First-principles data

* a bilayer of GaSe-type Ga2SSe (Se-Ga-Ga-S from the bottom) on ZrS2 in AbC BccB stacking, sites lettered from the bottom, anions in capitals, strained to a common lattice: DFT-LDA (remark: not checked against measurements) energy relative to AbC AbbA stacking 22.93 meV per unit cell, interlayer gap Δz between the interfacial atomic planes 3.026 Å, potential step (top vacuum minus bottom vacuum) -114.0 mV, interlayer shear frequency ωS in the rigid-layer model 12.5 cm^-1, wavenumber of the rigid-layer breathing mode 34.1 cm^-1
* Pt [Fm-3m, no. 225], substitutional Y (Pt site) at the 1/2⟨110⟩ dislocation of 60° character, b = 1/2⟨110⟩, line direction ⟨110⟩, slip plane (111), defect spacing of 8.3 Å along the line: DFT (PBEsol) (remark: the same calculation in r2SCAN missed its lab check in other metals) defect–dislocation interaction energy, with attraction counted as positive 0.80 eV
* a-In-Zn-O (cation ratio In:Zn = 1:3), Zn atom (bonded to 3 O and 1 H; to 4 O without the defect; 1.73 Å from the defect) at an O vacancy with one H 3.4 Å away (charge -1; as H on metal; the missing O was bonded to 3 In and 1 Zn; the metals nearest to the vacant site are In at 1.7 Å, Zn at 2.0 Å, Zn at 2.2 Å, Zn at 2.7 Å and Zn at 3.0 Å): r2SCAN meta-GGA (remark: not checked against measurements; a learned potential made the glass; it may ionize in a larger cell; metals trap two of the electrons, and in HSE06 such forms are almost never as stable as charge +1; without the cell's charged background, about 0.2 eV higher per unit of positive charge; with the core hole its sign may differ) initial-state ΔBE(Zn 1s) vs. the Zn mean in the defect-free film 0.75 eV, Zn 1s BE shift (initial state only, same atom, defective minus pristine) 0.59 eV
* palladium silicide Pd₂Si [P-62m, no. 189], Re dissolved, rich limits from the elemental reference phases or the onset of spontaneous vacancy formation, neglecting secondary compound phases: r2SCAN meta-GGA (remark: this method missed its lab check) activation energy for Pd-vacancy-mediated diffusion at equilibrium under Pd-rich conditions, referenced to the most stable site 2.78 eV, equilibrium activation energy Q for diffusion via Pd vacancies in the Si-rich limit, measured from its lowest-energy site 1.74 eV
* 4H-SiC [P6₃mc, no. 186], boron–carbon complex (B_Si–C_Si), 4H polytype, charge 0, C1 symmetry, atom: the defect's B, with 3 C as neighbours: r2SCAN meta-GGA (remark: further local modes may be missing) highest local vibrational mode (LVM) frequency with only this atom allowed to move 751 cm^-1, middle principal Einstein frequency of the atom with the rest of the lattice held fixed 740 cm^-1, lowest principal Einstein frequency of the atom with the rest of the lattice held fixed 542 cm^-1
* Pca2_1 HfO₂:(Al,Sc) with 3.12% Al and 3.12% Sc on the cation sublattice and 1.56% charge-compensating V_O on the O sublattice, 0 GPa, Hf₃₀AlScO₆₃ quasirandom supercell, single configuration: r2SCAN meta-GGA (remark: not checked against measurements) bulk modulus (Voigt–Reuss–Hill average) 207 GPa, Hill average of the shear modulus, μH 108 GPa
* IrSi [Pnma], Cl migration by the interstitial mechanism, in the slowest direction, along [100]: RPBE + harmonic transition-state theory on rescaled r2SCAN geometries and vibrations (remark: not checked against measurements; the small cell strains the interstitial, raising its energy; the small cell strains the saddle, raising its energy; most of the impurity would be trapped at vacancies, so a measured diffusivity would be lower) log₁₀[D(100 °C)/(m² s⁻¹)] -22.5, log₁₀[D(400 °C)/(m² s⁻¹)] -15.5, log₁₀[D(800 °C)/(m² s⁻¹)] -12.3, diffusion activation energy Q (from the slope of the Arrhenius plot at 400 °C) 1.16 eV, base-10 logarithm of the Arrhenius prefactor for diffusion in m²/s at 400 °C -6.8
* the second transition state in the aqueous cleavage of the Si-Si bond of Si(NH2)3-SiH3 (a cluster model of silicon-rich nitride) by HF2⁻, 3 further explicit waters, etchant at 1 mol/L, associative path; at this point: Si-F forms: B3LYP-D4/C-PCM internuclear distance of the scissile Si–Si bond to the leaving group 2.362 Å, modulus of the imaginary frequency ωi 123 cm^-1, Si···F distance for the bond being formed 2.342 Å, entering group–reaction centre–leaving group angle 72 deg